DFT results

RbCuMnS<sub>2</sub> (I-4m2) was studied in r2SCAN, where its E<sub>f</sub> equals -1.04 eV atom⁻¹.

Within r2SCAN+U, Na<sub>2</sub>VO(SO<sub>4</sub>)<sub>2</sub> (P2<sub>1</sub>2<sub>1</sub>2<sub>1</sub>) is found to have an E<sub>f</sub> of -2.00 eV atom⁻¹.

Within r2SCAN, Zr<sub>12</sub>IrIn<sub>3</sub> (P4/mmm) is found to have an E<sub>f</sub> of -0.29 eV atom⁻¹.

RaLaCuO<sub>2</sub>(BO<sub>3</sub>) (P4bm) was studied in r2SCAN, where its E<sub>f</sub> equals -2.68 eV atom⁻¹.